DFT results

crystal	symmetry	system	theory	remark	result
F- and NH-terminated amorphous Si3N4 (4.3 and 4.3 per nm², respectively)	-	intact adsorbed HfCl4, areal coverage of 0.86 per square nanometer	r2SCAN on r2SCAN+rVV10 geometries	one small patch, and a learned potential made the glass; the surface is metastable, as it has a lower form	adsorbate-induced vacuum level shift relative to the adsorbate-free surface 1.23 eV
C_O + H near the interface of amorphous Al2O3 on amorphous InGaZn4O7	-	0.3 Å deep in a-Al2O3, measured from interface 1	hybrid DFT (HSE06)	one site in one model; the passivant doesn't stay bonded at the defect	total spin magnetic moment (q = +7) 0.00 μB
4H-SiC with a nitrided SiO2 dielectric on its polar faces	-	O atom (bonded to 2 Si at 1.63 to 1.64 Å with an angle of 119°; 3.6 Å from the defect's centre; 0.9 Å into the amorphous SiO2 from the interface at the Si face (0001) of 4H-SiC) at interstitial H (charge -1; 3.1 Å into the amorphous SiO2 from the interface at the Si face (0001) of 4H-SiC) in a stack	hybrid DFT (HSE06)	one small model of the interface	IAO-derived net atomic charge q(O) in the ground state -0.90 e
layered hexagonal (held flat) Zn0.67Mg0.33O with Se on 2.08% of the anion sites	-	stress-free, one quasi-random Zn32Mg16O47Se cell	r2SCAN+rVV10	-	mean net Bader charge of Zn 1.29 e; mean net Bader charge of Mg 1.74 e; mean net Bader charge of O -1.45 e; mean net Bader charge of Se -0.99 e
a-InZnO (In:Zn = 1:2)	-	O atom (bonded to 1 In and 3 Zn; to 1 In and 4 Zn without the defect; 3.58 Å from the defect) at an O vacancy (charge +2; the missing O was bonded to 4 Zn; nearest metals Zn at 2.0 Å, Zn at 2.4 Å, Zn at 2.8 Å, Zn at 2.8 Å and Zn at 3.1 Å)	LAK on r2SCAN geometries	such values missed their lab check; a learned potential made the glass; includes a lasting rearrangement of the glass	¹⁷O quadrupolar coupling constant C_Q 2.99 MHz
cubic AlP	-	Ir_Al	hybrid DFT (HSE06)	-	spectral width of the emission at room temperature (e⁻ capture, initial q = +1) 0.29 eV
Mo(110) with a (2×1) half-layer of O in threefold hollows	-	band of the C-H stretch of CH3 bonded to N (the lower in wavenumber of 2 such; one mode per cell) at the reacting site after the step SiMe3(NMe2) → SiMe3* + NMe2*, 1.1 nm² surface cell	r2SCAN+rVV10	not checked against measurements; the product may have lower forms	IR band intensity per simulation cell (electric field along the surface normal) 4.5 km/mol
inward diffusion of H at the Ru(10-11) surface	-	1.5 H atoms/nm², from its most stable site up to 2.15 Å deep to that 2.15 to 4.3 Å deep	rev-vdW-DF2	this method missed its lab check	overall activation energy (no ZPE) 0.37 eV; barrier zero-point correction ΔZPE 0.05 eV; rate prefactor ν at 300 °C 8.6e+12 s⁻¹
As1 Ga1	-	(Vac_Ga–Sn_Ga) defect complex, lowest-energy configuration for each charge state	hybrid DFT (HSE06)	-	thermodynamic transition level ε(-1/-2) relative to the valence band maximum at a hydrostatic volumetric strain of -1.5% 0.486 eV; thermodynamic transition level ε(-1/-2) relative to the valence band maximum at a hydrostatic volumetric strain of +1.5% 0.506 eV; thermodynamic transition level -1/-2 above the valence band edge for +2% biaxial strain on (001), in the most stable defect orientation 0.393 eV; thermodynamic transition level (-1/-2) relative to the valence band maximum, uniaxial stress along [110] giving -1% strain, energetically preferred orientation 0.460 eV; thermodynamic transition level (-1/-2) relative to the valence band maximum, uniaxial stress along [110] giving +1% strain, energetically preferred orientation 0.482 eV
MgO	Fm-3m	Bi on Mg's site, charge +3	hybrid DFT (HSE06)	-	shortest Bi–O distance around Bi (×6) 2.07 Å; Bi–O bond-stretching force constant (6 nearest O neighbours) 12.2 eV/Å²
SiH2Cl2(ads) → SiHCl2(ads) + H(ads) on Mo3Si(110) (Si termination, Cl precoverage 8.9 nm⁻²)	-	supercell area of 1.35 nm²	RPBE//rev-vdW-DF2	it may split as it lands; the barrier may be too low, as DFT didn't follow the whole path; the reactant is unbound in this method, so this means little	activation energy (E_a) relative to the adsorbed reactant state 3.03 eV
theta-Al2O3	C2/m	F on O's site next to F on O's site, charge -1, spin 1/2, on the O site with 3 Al at a mean 1.83 Å and the O site with 3 Al at a mean 1.79 Å, about C1 symmetry, nucleus: O with 4 Al at 1.79 to 2.04 Å, 3.08 Å from the atom with the most spin	hybrid DFT (HSE06)	-	oxygen-17 hyperfine interaction tensor eigenvalue closest to zero -50.4 MHz; ¹⁷O HFC principal value A_ii (second largest in magnitude) -50.6 MHz; principal component of A(¹⁷O) with the largest absolute value -66.7 MHz; core-polarization contribution to the ¹⁷O isotropic hyperfine coupling constant 3.40 MHz
one Cs atom on defect-free freestanding single-layer InSe	-	relaxed adsorption geometry	r2SCAN+rVV10	this method missed its lab check	out-of-plane distance from the center plane of the sheet 5.34 Å
densified amorphous SiO2	-	reaction Si-O + HCl → Si-Cl + H-O of one molecule with one Si-O bond, at one 1.65 Å bond picked for a low product, with the attacked Si bonded to 4 O, and the leaving O to 2 Si at an angle of 123° to the bond	transition-state theory on r2SCAN+rVV10	not checked against measurements; the glass is a bond-switching model; may be several orders of magnitude too high; no tunnelling or back reaction	log10 of the rate constant in s⁻¹ from the pre-reaction complex at 25 °C 3.4; reaction rate per bond at 25 °C in equilibrium with a gas reservoir at 1 bar (log10 of the value in s⁻¹) -13.3
otherwise bare Ge(001)-(2×1)	-	reaction SiCl2* → SiCl* + Cl* (decomposition of an adsorbed fragment; the group's Cl moves to a surface Ge atom that is two bonds from its site) bridging the two atoms of one dimer (Ge and Ge), 2.56 nm² supercell	r2SCAN+rVV10	-	ZPE correction to the barrier -0.02 eV; change in the calculated reaction energy on including ZPE -0.01 eV
pristine GaN (10-10) facet	-	surface Ga atom (bonded to 3 N, and to C of the adsorbate; level with the adsorbate-free surface's top heavy atom; one of 2 alike) beside intact adsorbed MgCp2, areal coverage of 1.01 per square nanometer	r2SCAN on r2SCAN+rVV10 geometries	partly dissociated, with a bond stretched by over 18%	net Bader charge of the gallium atom in the ground state 1.54 e; final-state Bader charge of Ga, including the core-hole charge 1.79 e; max–min spread in initial-state Ga 2p3/2 chemical shifts among like atoms 0.28 eV